First-principles data

## Si dangling bond bonded to two O atoms and one Si atom near the interface between SiO2 and Si(111), 1.4 Å into the amorphous SiO2 from interface 1, total charge 0, reaction: Si• + HF → Si-F + H
HSE06 results
remark: one path at one site in one model; the released atom ends up bonded, not free; not checked against measurements
energy of the initial state relative to the neutral dangling bond alone and HF in the gas: -0.05 eV
energy of the transition state relative to the neutral dangling bond alone and HF in the gas: 0.11 eV